[r2SCAN] amorphous InGaZnO4 cooled from the melt at 270 K/ps, O atom (bonded to 3 In and 1 Ga; 2.80 Å from the defect) at an O vacancy holding two H (charge 0; as two H on metals; the missing O was bonded to 1 In, 1 Ga and 2 Zn; nearest metals Ga at 1.8 Å, Zn at 2.0 Å, In at 2.2 Å, Zn at 2.3 Å and In at 3.6 Å) (remark: such values missed their lab check; a learned potential made the glass): electric quadrupole coupling constant C_Q of the O-17 nucleus = 2.39 MHz, asymmetry η_Q of the quadrupole coupling tensor = 0.55